Calculated properties

[HSEsol] Nb-W-Mo compound Nb2WMo6 (space group C2/m, no. 12), (1 0 0) face, 12.1 Å thick film: work function Φ = 3.9 eV
[r²SCAN] KMnF3 (space group P21/m), (001) surface, 8.8 Å film (remark: not the ground state): VBM depth below vacuum = 4.3 eV
[r²SCAN] Sr2CaAg2 (space group P4/mbm), neutral Ag-on-Ca antisite, 30-atom cell, from the pure elements: E_form = 0.3 eV
[HSE] Ba-Au-Cu compound Ba2AuCu (space group Amm2, no. 38): near-Fermi-level density of states (DOS, window half-width ≈ 0.4 eV) = 0.597 states/eV per atom
[r²SCAN] Sr-Cu compound SrCu3 (space group C2/m, no. 12), neutral N at an interstitial site, 36-atom simulation cell: near-Fermi-level density of states (DOS, window half-width ≈ 0.4 eV) = 0.409 states/eV per atom
[PET-OMAD-S (machine-learned potential)] In3AlN2As2 (space group Cm, no. 8), In-site Sn (next to 1 N), on 1 of 12 sublattice sites: ΔE_sub = 0.0 eV
[r²SCAN] titanium tin oxide (TiSnO4) (space group I4_1md, no. 109): reciprocal of the direction-averaged inverse hole effective mass = 1.727 m_e, mixing enthalpy with respect to P42/mnm SnO2 and P42/mnm TiO2 = 41.22 meV atom⁻¹
[HSE] wolframite-type indium vanadate (space group P2/c, no. 13): calculated widest gap in the density of states around E_F = 3.031 eV, calculated energy of the lowest unoccupied state relative to the highest occupied state = 3.031 eV
[DFT-LDA] lacroixite (NaAlPO4F), P-site As, on 1 of 4 sublattice sites: calculated widest gap in the density of states around E_F = 4.809 eV, calculated energy of the lowest unoccupied state relative to the highest occupied state = 4.809 eV
[r²SCAN] PbSn2SSe2(1 1 0) surface (space group I4/mmm, no. 139), 14.8 Å thick film (remark: doubtful: it includes the strain energy of another functional's geometry): surface energy = 0.2 J/m2
[WC] Zr6AuBi2 (space group P31m), Nb substituting for Zr (11-fold site), 1 in 18: near-Fermi-level density of states (DOS, window half-width ≈ 0.4 eV) = 0.748 states/eV per atom
[SevenNet-0+D3(BJ) (machine-learned potential)] Ga4AlBAs4Sb2 (space group Cm, no. 8): atomic volume = 22 Å³/atom
[HSE] cesium potassium thallium selenide (CsKTl2Se4) (space group I422, no. 97): ΔE_f = -0.7 eV atom⁻¹
[rVV10] Ru2Cl5Br (space group Amm2): near-Fermi-level density of states (DOS, window half-width ≈ 0.4 eV) = 0.758 states/eV per atom
[GGA-PBEsol] titanium tungsten oxide (Ti6WO12) (space group R-3, no. 148), (11-20) face, 9.0 Å thick film: magnetic moment per atom = 0.2 μB/atom
[optB88-vdW] Cr-Rh compound CrRh5 (space group P-62m, no. 189), (10-10) face, 12.0 Å thick film: work function Φ = 4.5 eV
[TASK] magnesium thallium tin sulfide (MgTl2SnS4) (space group I-42m, no. 121), neutral missing Sn atom, 32-atom simulation cell (remark: doubtful: the cell's symmetry or starting geometry may have kept it from a lower structure): calculated widest gap in the density of states around E_F = 1.717 eV, calculated energy of the lowest unoccupied state relative to the highest occupied state = 0.000 eV
[HSEsol] SrGeF (space group C2/m, no. 12): calculated band-gap energy = 1.0 eV
[r²SCAN] europium cadmium antimonide (EuCd2Sb2) (space group P-3m1, no. 164), (0001) face, 7.4 Å thick film: surface energy = 0.4 J/m2
[GGA-PBEsol] AlB2-type niobium diboride (space group P6/mmm, no. 191), Nb-site Cd, on 1 of 8 sublattice sites: near-Fermi-level density of states (DOS, window half-width ≈ 0.4 eV) = 0.328 states/eV per atom
[r²SCAN+D3(BJ)] ordered Hf0.2Ti0.8Te2 (space group P-3m1, no. 164): lattice constant a = 3.819 Å, lattice parameter c = 32.83 Å
[GGA-PBEsol] magnesium yttrium aluminum germanide (MgYAlGe2) (space group P3m1, no. 156), (11-20) face, 4.2 Å thick film: calculated band-gap energy = 0.5 eV
[GGA-PBEsol] Fe-Sn compound Fe8Sn (space group I4/mmm, no. 139), (0 0 1) face, 3.6 Å thick film: work function Φ = 4.7 eV
[r²SCAN] SbVO4 (space group I4_1md, no. 109), neutral missing O atom (next to 2 Sb and 1 V), 24-atom simulation cell: calculated energy of the lowest unoccupied state relative to the highest occupied state = 0.000 eV